Computed values

[HSE06 hybrid DFT] CrAsS4 (C2/m, monoclinic), started as C2: magnetization M = 0.50 μ_B/atom
[r2SCAN meta-GGA] SrMg2Au2Pb2 (R-3m, rhombohedral): ρ_calc = 9.041 g cm⁻³, mean nearest-neighbour distance = 2.922 Å, lattice constant a = 4.712 Å, unit-cell edge length c = 27.07 Å, mean bond length between the Pb site and its 10 nearest neighbours = 3.174 Å
[r2SCAN meta-GGA] InAl3PSb3 (Pmm2, orthorhombic): longitudinal acoustic velocity (polycrystalline average) = 4.836 km s⁻¹, S-wave velocity of the polycrystalline material = 2.721 km s⁻¹, Debye temperature (elastic) = 295.9 K
[r2SCAN meta-GGA] Fe5Al3 (Cmmm), -0.75% uniaxial strain along [001] (remark: doubtful: it relaxed to a cell whose proportions differ from the given one's by over 8%): DOS near EF (about ±0.2 eV) = 0.710 states/eV per atom, electron spin polarization in an energy window around EF = -45.48 %, largest local spin magnetic moment μ_spin = 2.751 μ_B, elastic strain energy = 0.626 meV atom⁻¹, σ (uniaxial, tension positive) = -1.573 GPa
[DFT (PBEsol)] LiZrRhGe (F-43m): mh* (harmonic average over directions) = 0.918 m0, G_VRH = 71.17 GPa, Hill Young's modulus EH = 184.1 GPa, elastic stiffness c11 = 205.8 GPa, elastic stiffness c12 = 119.8 GPa
[vdW-DF3-opt1] C3H12GaN (R3m, rhombohedral): mh* (harmonic average over directions) = 1.819 m0
[optB86b-vdW] ThBi (P63/mmc) (remark: without LO-TO splitting): highest phonon wavenumber at q = 0 (without LO–TO splitting) = 125 cm^-1
[vdW-DF-C09] Ga6P2AsSb3 (P3m1, trigonal): formation energy per atom = -0.16 eV/atom
[HSE06 hybrid DFT] Rb2Ag2HfSe4 (C222, orthorhombic): effective mass of electrons = 0.33 m0
[HSE06 hybrid DFT] ScO2 (C2/m, monoclinic) (remark: doubtful: the k-points may have missed a band edge, or a crossing of bands): effective mass of electrons = 1.52 m0
[HSE06 hybrid DFT] K4LiCuAsSb (Cm, monoclinic): calculated direct band gap = 1.853 eV
[HSE06 hybrid DFT] Pd6Cu2B (Fm-3m, cubic), +3% biaxial strain in the (001) plane: calculated band gap = 0.00 eV